First-principles data

r2SCAN+rVV10 run on indium(001)/rubidium hexachloroplatinate (100), fit 3 finished: shortest interfacial contact distance = 3.06 angstrom, interface dipole potential step ΔV = -0.00834 eV
r2SCAN+rVV10 run on platinum(100)/strontium titanate (100), fit 4 finished: shortest interfacial contact distance = 2.07 angstrom, interface dipole potential step ΔV = 1.13 eV
r2SCAN+rVV10 run on Pm-3m YPd3(100) on P4/nmm SnO(001) finished: shortest interfacial contact distance = 2.53 angstrom, interface dipole potential step ΔV = 0.695 eV
r2SCAN+rVV10 run on platinum(111)/HgCdO2(11-1) finished: shortest interfacial contact distance = 2.07 angstrom, interface dipole potential step ΔV = 1.08 eV